DFT results

We ran r2SCAN+rVV10 on the (100) AgCuI2 surface [#122] and found that its specific surface energy is 0.2 J/m2.